Calculated properties

The reaction OH* + BuNH2 → C4H10N* + H2O (BuNH2 = butylamine) on methylated amorphous SiO2 (a model of SiOCH), with 2.8 Si-CH3 and 1.4 OH per nm² (1.45 nm² cell) was studied in r2SCAN+rVV10 (remark: one patch of a glass that a learned potential made; the slab may have a lower form), where its Si–N bond length of the newly formed bond in the product equals 1.69 Å.
Within r2SCAN+rVV10, the reaction N-H* + SiPh(OMe)3 → N-SiPh(OMe)2* + MeOH (SiPh(OMe)3 = trimethoxy(phenyl)silane) on amorphous Si3N4 with surface densities of 4.3 NH2 and 4.3 NH per nm² (supercell area of 1.16 nm²) (remark: its edge-sharing tetrahedra may be unusually reactive; one patch of a glass that a learned potential made; the slab has a lower form) is found to have a Si–N bond length of the newly formed bond in the product of 1.69 Å.
The reaction Si-H* + SiMe3(NMe2) → Si-NMe2* + SiHMe3 (ligand's swap with surface hydrogen) on Si(100)-(2×1):H, one H per surface dimer atom (surface supercell of 1.18 nm²) was studied in r2SCAN+rVV10, where its length of the newly formed Si-N bond in the product equals 1.73 Å.